DFT results

V_Si-H complex near the interface of SiO₂ on polar 4H-SiC faces, 0.7 Å from the SiO₂/4H-SiC(0001) Si-face interface (interface 1), on the 4H-SiC side by HISS (remark: one site in one model; includes a wider rearrangement of the stack; its rebonding leaves an atom further out short of a bond; a broken-symmetry spin state; not checked against measurements) -> H binding energy at fixed charge state q = -1 (free-atom reference, positive = bound) 4.19 eV